Simulation summary

Task: estimate the r2SCAN shifted to the HSE06 gap+SOC result for uranyl selenate (UO2(SeO4)) [P2_1/c].
Answer: refractive index (589 nm, 37° from c) 1.85, refractive index at 589 nm for light polarized at 51° to a 1.85 and refractive index n_b at 589 nm 1.89

Q: What does r2SCAN+U shifted to the HSE06 gap give for SrV2F6 [P-31m]?
A: The refractive index perpendicular to the c axis at 589 nm is 1.51 and the refractive index n in the crystallographic c direction at λ = 589 nm is 1.49.

Q: What does r2SCAN shifted to the HSE06 gap give for NiMgKIO6 [P312]?
A: The refractive index perpendicular to the c axis at 589 nm is 1.75 and the refractive index n in the crystallographic c direction at λ = 589 nm is 1.64.

Task: estimate the r2SCAN+rVV10 shifted to the HSE06 gap result for Y4N2Te3 [Pnna].
Answer: n_a(589 nm) 2.85, refractive index n_b at 589 nm 3.09 and refractive index n in the crystallographic c direction at λ = 589 nm 3.07

Task: estimate the r2SCAN+rVV10 shifted to the HSE06 gap result for C7H8O4 [P2_1/c].
Answer: refractive index n in the crystallographic c direction at λ = 589 nm 1.56, refractive index n_b at 589 nm 1.65 and RI (589 nm, ⊥ bc plane) 1.69

Task: estimate the r2SCAN+rVV10 shifted to the HSE06 gap result for C10H9NO3S [P-1].
Answer: refractive index at 589 nm for light polarized at 32° to a 1.58, n(589 nm) nearly ⊥ ab 1.86 and index of refraction at 9° to the b-axis for a wavelength of 589 nm 1.93

Q: What does r2SCAN shifted to the HSE06 gap give for CaAg2CuF6 [P21/c]?
A: The refractive index (589 nm, 60° from c) is 1.57, the refractive index n_b at 589 nm is 1.60 and the refractive index at 589 nm for light polarized at 29° to a is 1.61.

Q: What does r2SCAN+U shifted to the HSE06 gap give for KFeF3 [Cmmm]?
A: The n_a(589 nm) is 1.52, the refractive index n_b at 589 nm is 1.51 and the refractive index n in the crystallographic c direction at λ = 589 nm is 1.51.

Q: What does r2SCAN+rVV10 shifted to the HSE06 gap give for NpTl3Cl6 [P2_1/c]?
A: The refractive index (589 nm, 12° from c) is 1.92, the refractive index at 589 nm for light polarized at 18° to a is 1.94 and the refractive index n_b at 589 nm is 1.99.

Task: estimate the r2SCAN shifted to the HSE06 gap result for Mo2ZnBaO8 [P-3m1].
Answer: refractive index perpendicular to the c axis at 589 nm 1.93 and refractive index n in the crystallographic c direction at λ = 589 nm 1.91

Q: What does r2SCAN+rVV10 shifted to the HSE06 gap give for Li2NaICl6 [P1]?
A: The refractive index (589 nm, 53° from c) is 1.62, the index of refraction at 25° to the b-axis for a wavelength of 589 nm is 2.17 and the refractive index (589 nm, 41° from c) is 2.27.

Task: estimate the r2SCAN shifted to the HSE06 gap result for Pr4CuO7 [C2/m].
Answer: refractive index (589 nm, 64° from c) 1.99, refractive index at 589 nm for light polarized at 21° to a 2.08 and refractive index n_b at 589 nm 2.52

Q: What does r2SCAN shifted to the HSE06 gap give for CuLu2B4O10 [P2_1/c]?
A: The refractive index n_b at 589 nm is 1.80, the refractive index at 589 nm for light polarized at 16° to a is 1.84 and the refractive index (589 nm, 16° from c) is 1.86.

Task: estimate the r2SCAN shifted to the HSE06 gap result for NbO5As [P4/n].
Answer: refractive index perpendicular to the c axis at 589 nm 1.99 and refractive index n in the crystallographic c direction at λ = 589 nm 2.08

Q: What does r2SCAN shifted to the HSE06 gap give for Ti2Ca2BaO7 [I4/mmm]?
A: The refractive index perpendicular to the c axis at 589 nm is 2.20 and the refractive index n in the crystallographic c direction at λ = 589 nm is 2.25.

Q: What does r2SCAN shifted to the HSE06 gap give for Au2InGaO6 [C2/c]?
A: The refractive index (589 nm, 3° from c) is 2.07, the refractive index n_b at 589 nm is 2.64 and the refractive index nearly perpendicular to (100) at a wavelength of 589 nm is 2.65.

Q: What does r2SCAN shifted to the HSE06 gap give for Na4Ge2S5 [P-1]?
A: The n(589 nm, E nearly ⊥ ac) is 2.18, the refractive index at 589 nm for light polarized at 9° to a is 2.27 and the refractive index (589 nm, 12° from c) is 2.29.

Q: What does r2SCAN+rVV10 shifted to the HSE06 gap give for TlAgOsCl6 [C2]?
A: The refractive index (589 nm, 11° from c) is 2.33, the refractive index at 589 nm for light polarized at 16° to a is 2.61 and the refractive index n_b at 589 nm is 2.84.

Q: What does r2SCAN+rVV10 shifted to the HSE06 gap give for Sn3SrBr8 [R-3m]?
A: The refractive index perpendicular to the c axis at 589 nm is 2.31 and the refractive index n in the crystallographic c direction at λ = 589 nm is 2.22.

Task: estimate the r2SCAN+rVV10 shifted to the HSE06 gap result for AgTeF5 [Pnma].
Answer: n_a(589 nm) 1.67, refractive index n_b at 589 nm 1.72 and refractive index n in the crystallographic c direction at λ = 589 nm 1.66

Task: estimate the r2SCAN shifted to the HSE06 gap result for Cr2MnAg2S6 [C2/m].
Answer: refractive index (589 nm, 25° from c) 2.54, refractive index at 589 nm for light polarized at 16° to a 3.33 and refractive index n_b at 589 nm 3.50

Task: estimate the r2SCAN+U shifted to the HSE06 gap result for SrFe2P4O14 [P-1].
Answer: index of refraction at 29° to the b-axis for a wavelength of 589 nm 1.74, refractive index at 589 nm for light polarized at 44° to a 1.75 and refractive index at 589 nm for light polarized at 47° to a 1.79

Task: estimate the r2SCAN shifted to the HSE06 gap result for Ti4SrBa3O12 [I4mm].
Answer: refractive index perpendicular to the c axis at 589 nm 2.33 and refractive index n in the crystallographic c direction at λ = 589 nm 2.27

Q: What does r2SCAN+U+rVV10 shifted to the HSE06 gap give for Co2AgK3Cl8 [P-3m1]?
A: The refractive index perpendicular to the c axis at 589 nm is 1.70 and the refractive index n in the crystallographic c direction at λ = 589 nm is 1.74.

Task: estimate the r2SCAN+rVV10 shifted to the HSE06 gap result for TlRbGeS3 [C2/m].
Answer: refractive index n_b at 589 nm 2.34, refractive index at 589 nm for light polarized at 23° to a 2.39 and refractive index (589 nm, 57° from c) 2.55

Task: estimate the r2SCAN+rVV10 shifted to the HSE06 gap result for C16H28Cl2N4PdS2 [P-1].
Answer: index of refraction at 42° to the b-axis for a wavelength of 589 nm 1.68, refractive index at 589 nm for light polarized at 21° to a 1.77 and refractive index (589 nm, 32° from c) 1.78

Q: What does r2SCAN shifted to the HSE06 gap give for CdNa2Si2O6 [Pmn2_1]?
A: The n_a(589 nm) is 1.64, the refractive index n_b at 589 nm is 1.65 and the refractive index n in the crystallographic c direction at λ = 589 nm is 1.65.

Task: estimate the r2SCAN shifted to the HSE06 gap result for AcGa(PO4)2 [P-3].
Answer: refractive index perpendicular to the c axis at 589 nm 1.74 and refractive index n in the crystallographic c direction at λ = 589 nm 1.75

Task: estimate the r2SCAN+rVV10 shifted to the HSE06 gap result for C4H12Cl2CoN20 [P4nc].
Answer: refractive index perpendicular to the c axis at 589 nm 1.76 and refractive index n in the crystallographic c direction at λ = 589 nm 1.70

Task: estimate the r2SCAN shifted to the HSE06 gap result for CuSmSrSe2S [Cmcm].
Answer: n_a(589 nm) 2.80, refractive index n_b at 589 nm 2.72 and refractive index n in the crystallographic c direction at λ = 589 nm 2.75

Q: What does r2SCAN+rVV10 shifted to the HSE06 gap give for Ga2HgI2 [R-3m]?
A: The refractive index perpendicular to the c axis at 589 nm is 5.32 and the refractive index n in the crystallographic c direction at λ = 589 nm is 3.77.

Task: estimate the r2SCAN shifted to the HSE06 gap result for TiMgTeO6 [P-31c].
Answer: refractive index perpendicular to the c axis at 589 nm 2.11 and refractive index n in the crystallographic c direction at λ = 589 nm 1.93